Computed values

Within r2SCAN+rVV10, the reaction AlMe2(OiPr) → AlMe(OiPr)* + Me* (dissociative adsorption) on pristine wurtzite ZnO(101̄0) (periodic surface cell, 1.34 nm²) is found to have a Bader charge of the reacting Zn atom at the transition state of 1.14 e, a Bader charge of the reacting O atom at the transition state of -1.50 e, a Bader charge of the reacting Al atom at the transition state of 2.46 e and a Bader charge of the reacting C atom at the transition state of -0.39 e.